Simulation summary

Task: estimate the HSE result for a vacancy–C defect pair (V_O–C_O) in monoclinic hafnium oxide [#14] (on the O site with 4 Hf neighbours at a mean 2.20 Å and the O site with 3 Hf neighbours at a mean 2.08 Å, net spin 0 μB at charge 0 and 1 μB at charge -1) (remark: from an extrapolated curve; such barriers missed their lab check, and real ones can be far lower).
Answer: classical capture barrier from the configuration-coordinate curves (electron capture at charge 0) 0.01 eV